We ran r2SCAN meta-GGA on a thin (100)-oriented layer of BeTe₃Zn₂ (approx. thickness: 8 Å, orientation: {110} (parent cubic basis), substitution: O for outermost Te) and found that its ionization potential is 6.36 eV.
When the (10-10) surface of La2PtAs2 in P63/mmc (3.8 Å film) is calculated with r2SCAN meta-GGA, the ionization potential is 2.81 eV.
We ran optB88-vdW on the (100) surface of HfO2 in P42/nmc (5.3 Å film) (remark: doubtful: the cell's symmetry or starting geometry may have kept it from a lower structure) and found that its ionization potential is 5.13 eV.
We ran rVV10 on a 2D sheet of C₂FKO₆Pb₂ in P6₃/mmc (1 layer thick) and found that its ionization potential is 5.22 eV.